1. Tm2NiSiO6 in P2_1/c: PBE G 92 GPa, Young's modulus 238 GPa
2. Ta2ReB3 in Cmcm: PBE G 188 GPa, Young's modulus 469 GPa
3. K2CuBN2 in I4/mmm: r2SCAN G 23 GPa, Young's modulus 62 GPa
4. Sc7Ni2Te2 in Imm2, spin-unpolarized: r2SCAN G 39.4 GPa, Young's modulus 101 GPa
5. MgRuIrSi in F-43m: r2SCAN G 112 GPa, Young's modulus 289 GPa
6. CsSiON in Pca2_1: r2SCAN G 26 GPa, Young's modulus 62 GPa
7. NaLi2NbO4 in Pmn2_1: r2SCAN G 25.2 GPa, Young's modulus 66 GPa
8. PaPt3 in P6_3/mmc: r2SCAN G 62 GPa, Young's modulus 169 GPa
9. MgAgGe in F-43m, spin-unpolarized: PBE G 15 GPa, Young's modulus 43 GPa
10. ZrBH in R-3m: PBE G 119 GPa, Young's modulus 293 GPa
11. Ta2Fe in Fddd: PBE G 51 GPa, Young's modulus 143 GPa
12. CoFeSe4 in P2/m, no spin: r2SCAN G 77 GPa, Young's modulus 191 GPa
13. EuGa2 in P6/mmm: r2SCAN G 42.2 GPa, Young's modulus 100 GPa
14. Ti2ZnB2 in P-6m2: PBE G 44 GPa, Young's modulus 120 GPa
15. Y3InB in Pm-3m: r2SCAN G 39 GPa, Young's modulus 97 GPa
16. Li2BeS2 in P-4m2: PBE G 45 GPa, Young's modulus 108 GPa
17. ReSi in P213: r2SCAN G 99.3 GPa, Young's modulus 265 GPa
18. K2ZnP2O7 in P4_2/mnm: r2SCAN+rVV10 G 29 GPa, Young's modulus 75 GPa
19. 2-MnP4 in P-1: r2SCAN+rVV10 G 129.2 GPa, Young's modulus 300 GPa
20. SrEuCu4O4 in I-4m2: r2SCAN G 29 GPa, Young's modulus 77 GPa
21. HfRu11 in P-62m: r2SCAN G 162 GPa, Young's modulus 412 GPa
22. RbMgPO4 in R-3: r2SCAN+rVV10 G 31 GPa, Young's modulus 81 GPa
23. NiBe2B2 in P4/mbm: PBE G 91 GPa, Young's modulus 236 GPa
24. LuCoGa5 in P4/mmm: r2SCAN G 61.1 GPa, Young's modulus 153 GPa